Calculated properties

Q: What does r²SCAN give for the (011) surface of Zr6Co2N in P21/c (no spin)?
A: The vacuum work function is 3.9 eV.

Task: estimate the r²SCAN result for the (211) surface of Zr4Ga5 in I4/mmm.
Answer: vacuum work function 4.3 eV

Task: estimate the r²SCAN result for the (10-12) surface of SrNi3Ge2 in P63/mmc (no spin).
Answer: vacuum work function 3.8 eV

Q: What does r²SCAN give for the (112) surface of Nb2Co in I4/mcm (no spin)?
A: The vacuum work function is 4.1 eV.

Q: What does r²SCAN give for the (10-1) surface of Ca2FeMoO6 in P21/c?
A: The vacuum work function is 4.4 eV.

Q: What does r²SCAN give for the (110) surface of Sc3SnN in Pm-3m?
A: The vacuum work function is 2.8 eV.

Q: What does r²SCAN give for the (103) surface of FeCoB in Fmmm?
A: The vacuum work function is 4.7 eV.

Q: What does r²SCAN give for the (2-1-16) surface of Hf2Te3 in R-3?
A: The vacuum work function is 3.9 eV.

Task: estimate the r²SCAN result for the (10-13) surface of Ni2Si3 in P63/mmc (no spin).
Answer: vacuum work function 4.5 eV

Task: estimate the r²SCAN result for the (112) surface of Nb5Si3 in I4/mcm.
Answer: vacuum work function 3.7 eV

Q: What does r²SCAN give for the (10-14) surface of Zr2RhAl3 in R-3m?
A: The vacuum work function is 4.2 eV.

Q: What does r²SCAN+rVV10 give for the (0001) surface of HfSe in P-6m2?
A: The vacuum work function is 5.0 eV.